compound & space group & system & functional & remark & result \\
\hline
aqueous conversion of [Zr(NO3)(OH)3(H2O)2] (octahedral, singlet, ligand bound by 1 O) to [Zr(NO3)(OH)3(H2O)3] (capped trigonal prismatic, singlet, ligand bound by 1 O) & - & balanced by liquid water; ligand, in any protonation state: nitrate & ωB97M-V/SMD//B3LYP-D4 with 12 explicit outer waters and a learned potential's vibrations & not checked against measurements; unsure by about 10 kJ/mol & standard Gibbs free energy change at 25 °C 12.0 kJ mol⁻¹ \\
P on S's site in free-standing monolayer 2H-MoS2 & - & - & HSE06 hybrid DFT & such sites, shapes and spins missed their lab check & net magnetic moment from spin at q = -1 0.0 μB; nearest-neighbour P–Mo distance in charge state -1 2.43 Å; P Bader charge, charge state -1 -0.44 e \\
O_i in a-InGaZnO4 & - & at a site where it rests at charge 0 as a peroxide ion, with O bonded to In at 2.15 Å, Ga at 2.20 Å, In at 2.30 Å, and O bonded to Ga at 1.95 Å, Zn at 2.13 Å & r2SCAN meta-GGA & a learned potential made the glass; not checked against measurements, and a related check on crystals missed; the RPA puts such levels lower in energy; one site in one model; includes a lasting rearrangement of the glass & (-2/0) level's depth below the conduction band minimum 0.61 eV \\
vacuum-separated HfO2 (001) slab containing 2 cation planes and constructed from the non-centrosymmetric orthorhombic structure (space group Pca2_1) & - & polar axis along c, uptake of 2 H2O per face per 26 Å² cell, face polarity as cut & one-shot HSE06 on r2SCAN+rVV10 orbitals and geometries & not checked against measurements & parent bulk phase energy with the monoclinic (P21/c) bulk set to zero 71.9 meV per cation \\
P42/nmc-phase HfO2 whose cation sites are 3.12% Co and whose O sites are 1.56% vacant, the vacancies compensating the dopant & - & fully relaxed, single Hf31CoO63 SQS & r2SCAN+rVV10 & - & average effective coordination number of Co 4.2; average bond distance of Co to its bonded neighbors 2.043 Å; average effective coordination number of Hf 6.6; average bond distance of Hf to its bonded neighbors 2.132 Å; average effective coordination number of O 3.3; average bond distance of O to its bonded neighbors 2.131 Å \\
reaction [Zn(H2O)6]²⁺ + C7H5N2⁻ ⇌ [Zn(C7H6N2)(OH)(H2O)2]⁺ + 3 H2O in aqueous solution & - & ligand, in any protonation state: benzimidazole & DLPNO-CCSD(T)/CBS//B3LYP-D4 plus ωB97M-V/SMD solvation with no outer waters & the same calculation in ωB97M-V/SMD missed its lab check; the method's mean absolute error on like measurements is 9.5 log units & log K for binding at 25 °C 13.9 \\
wurtzite ZnO & - & carbon at the oxygen position, charge 0, spin 1, about C1 symmetry, nucleus: Zn with 3 O at 1.96 to 1.98 Å and 1 C at 2.05 Å, 2.05 Å from the atom with the most spin & HSE06 hybrid DFT & the isotropic part lacks core polarization & ⁶⁷Zn HFC tensor eigenvalue of least magnitude 18.3 MHz; intermediate-magnitude principal value of the ⁶⁷Zn hyperfine tensor 20.1 MHz; largest-magnitude principal value of the ⁶⁷Zn hyperfine tensor 34.9 MHz \\
Ru(0001), with a quarter layer of O in hcp hollows (2×2) & - & Br atom (bonded to 3 Ru of the surface; one of 2 alike) of reacted SiBr4 (split into Br2Si (on O and Ru) and 2 × Br (on Ru)), coverage 0.99 per nm² & RPBE ΔSCF on r2SCAN+rVV10 geometries & its lab check passed, but had no case like this; other products may be lower & Br 3d5/2 BE (vs. EF, one-point calibration to experiment) 69.04 eV \\
gas-phase dissociation BBr3(py)⁻ → BBr2(py)⁻ + Br & - & py: pyridine & ωB97M-V//ωB97X-D3(BJ) & not checked against measurements & E_diss at 0 K 3.51 eV \\
non-crystalline SiO2 with 4.1 surface OH groups per square nanometer & - & reaction [C5H15N2Si]* + Ru(tmm)(CO)3 → [C5H15N2Si]Ru(tmm)(CO)2* + CO (Ru(tmm)(CO)3 = tricarbonyl(trimethylenemethane)ruthenium) at a full inhibitor layer of tris(dimethylamino)(methyl)silane (bound by SiMe(NMe2)3 + H* → SiC5H15N2* + C2H7N; 1.4 per nm²), slab cell with a surface area of 1.45 nm² & r2SCAN+rVV10 & an unconfirmed saddle; one patch of a glass that a learned potential made; the slab has a lower form & Bader charge on the reacting N atom in the transition state -1.46 e; Bader charge on the reacting Ru atom in the transition state 0.86 e; Bader charge on the reacting C atom in the transition state 1.11 e \\
amorphous indium gallium oxide with an atomic In:Ga ratio of 1:5 & - & O atom (bonded to 3 Ga at 1.80 to 1.94 Å), melt-quench model no. 2, without defects & r2SCAN with semicore states & such values missed their lab check; a learned potential made the glass & C_Q(¹⁷O) 5.00 MHz \\
theta-CuAl2 & I4/mcm & Co on Al's site & GGA-PBEsol & not checked against measurements & formation energy relative to the unstrained crystal at -1.5% hydrostatic volume strain -89 meV; formation energy relative to the unstrained crystal at +1.5% hydrostatic volume strain 86 meV; strain-induced change in formation energy, (001) biaxial strain of +2% -31 meV; change in defect formation energy at -1% strain under uniaxial stress along [100] -11 meV; change in defect formation energy at +1% strain under uniaxial stress along [100] -2 meV \\
BBr* → B* + Br* on W(110) & - & - & r2SCAN+rVV10//rev-vdW-DF2 & the same calculation in rev-vdW-DF2 missed its lab check & forward activation barrier from the adsorbed reactant 0.12 eV \\
amorphous indium gallium oxide with an atomic In:Ga ratio of 1:1 & - & In atom (bonded to 6 O at 2.05 to 2.39 Å), melt-quench model no. 2, without defects & HSE06 on r2SCAN geometries & such values missed their lab check, which had only other elements; a learned potential made the glass & C_Q (e²qQ/h) of ¹¹⁵In -337 MHz \\
amorphous Si3N4, surface groups: 4.3 NH2/nm² + 4.3 NH/nm² & - & reaction N-H* + HfCl4 → N-HfCl3* + HCl at a full inhibitor layer of butylamine (bound by BuNH2 → C4H11N*; 1.7 per nm²), supercell area 1.16 nm², p_gas = 10 Pa & transition-state theory on HSE06-D3(BJ)//r2SCAN+rVV10 & not checked against measurements; its edge-sharing tetrahedra may be unusually reactive; no saddle was found; one patch of a glass that a learned potential made; the products lie above the transition state; the slab has a lower form; with estimated vibrations & log10 of the reaction probability at 250 °C 0.0 \\
substitutional H on an O site in amorphous indium zinc oxide (In/Zn = 1/2) & - & n = 21 electron-trap sites, EF = E_CBM & HSE06 (relaxed in HSE06) & a learned potential made the glass; not checked against measurements & site fraction with stable q = +1 100 % \\
4H-SiC & - & nickel at an interstitial site, 4H polytype, charge +1, spin 1/2, about Cs symmetry, nucleus: Ni with 4 C at 1.90 to 2.07 Å and 6 Si at 2.22 to 2.37 Å, part of the defect and with the most spin & r2SCAN on HSE06 geometries & transition-metal guests' couplings missed their lab check; much of the isotropic part may be the PAW potential's error; the orbital term is left out, and may be large & isotropic component of the nickel-61 hyperfine tensor 31.8 MHz \\
zinc blende GaN with Mg on 4.17% of the cation sites and Si on 4.17% of the cation sites & - & stress-free, one quasi-random Ga44Mg2Si2N48 cell & GGA-PBEsol & not checked against measurements & cell length a 4.492 Å \\
amorphous In-Ga-Zn-O (In:Ga:Zn = 2:3:1) & - & O atom (bonded to 2 In and 1 Ga at 1.80 to 2.18 Å), melt-quench model no. 1, without defects & LAK on r2SCAN geometries & such values missed their lab check; a learned potential made the glass & C_Q(¹⁷O) 3.85 MHz \\
amorphous SiBCN with 8% H (modelled as Si28B24N54C8H10) & - & reaction B-C + H2 → B-H + H-C of one molecule with one B-C bond, at one 1.72 Å bond picked for a low transition state, with the attacked B bonded to 1 N and 2 C, and the leaving C to 4 B at angles of 87°, 109° and 119° to the bond & PBE0-D3(BJ) on r2SCAN+rVV10 geometries & not checked against measurements; the glass is a bond-switching model; this glass's gap and easiest reactions may be those of defects & insertion energy of the intact molecule from the gas phase to a site beside the bond in the empty glass -0.18 eV \\
Si vacancy (V_Si) near the interface of a coherent Si0.75Ge0.25 film on Si(001) & - & 4.8 Å into the Si0.75Ge0.25 from interface 1, site bonded to 4 Si & HSE06 hybrid DFT & one site in one model; shallow levels aren't counted; a nearby site is lower; a lower state of another sort isn't counted; includes a wider rearrangement of the stack & equilibrium trap charge state with the Fermi level at Ev of Si0.75Ge0.25 0.00 e; thermodynamically stable charge state at EF = E_CBM in Si0.75Ge0.25 -2 e \\
isolated Ar⁰–Cs⁰ atom pair & - & lowest potential curve found, separated-atom asymptote set to zero & scalar-relativistic PBE0 & not checked against measurements & interaction energy at a separation of 0.6 Å 1004.4 eV; interaction energy at a separation of 0.7 Å 611.3 eV; interaction energy at a separation of 0.8 Å 400.2 eV; interaction energy at a separation of 0.9 Å 273.1 eV; interaction energy at a separation of 1 Å 191.4 eV; interaction energy at a separation of 1.1 Å 135.2 eV \\
bromellite (BeO) & - & fluorine at the oxygen position, [defect] = 1×10²⁰ cm⁻³, q = +1, ignoring scattering from mobile carriers & PBEsol (partly with r2SCAN force constants) + T-matrix and Boltzmann transport & the same calculation in r2SCAN missed its lab check on dopants that give free carriers; the defect's scattering is probably a little low & lattice thermal conductivity perpendicular to the c axis at 300 K 247 W/(m K); lattice thermal conductivity along the c axis at 300 K 254 W/(m K) \\
yttrium rhodium silicide (YRh3Si2) & Imma, #74 & r²SCAN geometry, c < a < b setting & PBEsol + Boltzmann transport with a constant mean free path & the same calculation in r2SCAN missed its lab check; so anisotropic that a polycrystal's value can lie far from the mean & Hall carrier density at 295 K from the absolute value of the average Hall coefficient 0.399 ×10²² cm⁻³; Hall mobility at 295 K divided by the mean free path in nm 4.31 cm²/Vs \\